Computed values

At the a mean-field microkinetic model on RPBE//rev-vdW-DF2 (worse than guessing on published processes) level, thermal ALD of CuAl2 on Al-terminated θ-CuAl2(001) from [CuI]3, then AlH3(N(CH3)3) (doses: 10 Pa for 2 s then 100 Pa for 10 s, with 5 s purges) (remark: this model missed its lab check; growth from the precursor alone may be false; saturation is unsure, as dense layers rebuild the surface; unlimited, CVD-like growth from an endless supply of gas, off the film's composition; the amount may depend on the film's assumed reach; the co-reactant alone keeps depositing its own metal) shows a net Al atom uptake per ALD cycle at 400 °C of 500000 atoms/nm² and a net Cu atom uptake per ALD cycle at 400 °C of 97 atoms/nm².
At the a mean-field microkinetic model on RPBE//rev-vdW-DF2 (worse than guessing on published processes) level, thermal ALD of RuAl on Al-terminated RuAl(100) from RuCp2, then AlCl3, then H2 (doses: 10 Pa for 2 s then 100 Pa for 10 s then 100 Pa for 10 s, with 5 s purges) (remark: this model missed its lab check; the model has no sink for the precursor's carbon, so any that stays limits growth; no growth of RuAl; that may be false, as this functional puts deposition too far uphill; not yet steady) shows a net Al atom uptake per ALD cycle at 400 °C of -0.045 atoms/nm² and a net Ru atom uptake per ALD cycle at 400 °C of 0.00 atoms/nm².
According to a mean-field microkinetic model on RPBE//rev-vdW-DF2 (worse than guessing on published processes), thermal ALD of RhAl on Al/Rh-terminated RhAl(110) from Rh(CH2CHCH2)(CO)2, then AlH3(N(CH3)3) (doses: 10 Pa for 2 s then 100 Pa for 10 s, with 5 s purges) (remark: this model missed its lab check; the model has no sink for the precursor's carbon, so any that stays limits growth; the cycles deposit an excess of the co-reactant's metal, off the film's composition, with solid C favoured; the amount may depend on the film's assumed reach; the co-reactant alone keeps depositing its own metal) has a net Al atom uptake per ALD cycle at 300 °C of 1.4e+06 atoms/nm², a net Rh atom uptake per ALD cycle at 300 °C of 4.2 atoms/nm², a net Al atom uptake per ALD cycle at 400 °C of 1.1e+07 atoms/nm² and a net Rh atom uptake per ALD cycle at 400 °C of 4.7 atoms/nm².
According to a mean-field microkinetic model on optB88-vdW//rev-vdW-DF2 (worse than guessing on published processes), thermal ALD of TiAl on Al-terminated γ-TiAl(110) from Ti(N(CH3)2)4, then AlI3, then H2 (doses: 10 Pa for 2 s then 100 Pa for 10 s then 100 Pa for 10 s, with 5 s purges) (remark: this model missed its lab check; the model has no sink for the precursor's carbon, so any that stays limits growth; saturation is unsure, as dense layers rebuild the surface; etching, with solid TiC favoured; that may be false, as this functional puts deposition too far uphill; the amount may depend on the film's assumed reach) has a net Al atom uptake per ALD cycle at 300 °C of -3.5 atoms/nm² and a net Ti atom uptake per ALD cycle at 300 °C of -3.5 atoms/nm².